DFT results

Within r2SCAN+rVV10, Sr3PbSeS3 (Pm-3m) is found to have a magnetic moment of 0.0 μ_B/atom.